rhombohedral ordered K₂.₅Li₀.₅Sb (R3̄m), Mg dopant on a Li site, 1/4 substitution | DFT (LDA) (remark: doubtful: it includes the strain energy of another functional's geometry) | ΔE_sub: 0.99 eV
L21 GaMnCo₂, Ru dopant on a Ga site, 1/8 substitution | DFT-r2SCAN | ΔE_sub: 0.87 eV
monoclinic Al₃GaB₂P₆ (C2), Ge dopant on a P site (next to 2 Al and 2 B), 1/18 substitution | DFT (LDA) (remark: doubtful: it includes the strain energy of another functional's geometry) | ΔE_sub: 1.65 eV
As₂Se₃, Br dopant on a Se site (3-fold site) in a sheet, 1/27 substitution | r2SCAN+D3(BJ)-ATM (remark: doubtful: the cells may differ in a second way, such as a distortion that only some of them made, so their differences needn't come from the stated change) | ΔE_sub: -0.22 eV
rhombohedral Cr₃RhS₆ (R3̄), Zn dopant on a Cr site (site 2 of 2), 1/9 substitution | PET-OMat-S (machine-learned potential) | ΔE_sub: 0.98 eV
Cu2ZnGeTe4 (I-42m), Mg substituting for Cu, 1 in 8 | PET-MAD-S 1.6 (machine-learned potential) | ΔE_sub: -1.28 eV
C54 TiSi₂, Cr dopant on a Si site, 1/24 substitution | DFT-HSE06 | ΔE_sub: 2.74 eV
hexagonal BaSi₂ (P6/mmm), Mg dopant on a Si site, 1/24 substitution | DFT-HSE06 (remark: doubtful: the cells may differ in a second way, such as a distortion that only some of them made, so their differences needn't come from the stated change) | ΔE_sub: -0.60 eV
L12 Pd₃V, Mg dopant on a Pd site, 1/24 substitution | DFT-HSE06 (remark: doubtful) | ΔE_sub: -2.13 eV
monoclinic Pt₉Ca₂Sr (C2/m), Hf dopant on a Ca site, 1/6 substitution | r2SCAN+SOC (remark: doubtful: it includes the strain energy of another functional's geometry) | ΔE_sub: 0.69 eV
tetragonal CdLiPSe₄ (I4̄), Zn dopant on a Li site, 1/5 substitution | DFT-HSE06 (remark: doubtful: it includes the strain energy of another functional's geometry) | ΔE_sub: 2.52 eV
majindeite (Mo₃Mg₂O₈), Ag dopant on a Mg site (6-fold site), 1/4 substitution | DFT-PBEsol (remark: doubtful: a label or description may not fit the structure that was computed) | ΔE_sub: 5.50 eV
monoclinic CrZr₂LaN₄ (P2₁/m), P dopant on a N site (next to 1 Cr), 1/16 substitution | DFT-HSE06 (remark: doubtful) | ΔE_sub: -0.73 eV
zinc-blende GaAs (F-43m), V substituting for Ga, 1 in 16 | DFT (LDA) (remark: doubtful: it includes the strain energy of another functional's geometry) | ΔE_sub: 1.68 eV
melilite-type CoCa₂Si₂O₇, Na dopant on a Ca site, 1/8 substitution | r2SCAN+rVV10 | ΔE_sub: 3.21 eV
hexagonal Zn₃Ni₂Y (P6/mmm), Hf dopant on an Y site, 1/6 substitution | SevenNet-l3i5 (machine-learned potential) | ΔE_sub: 0.77 eV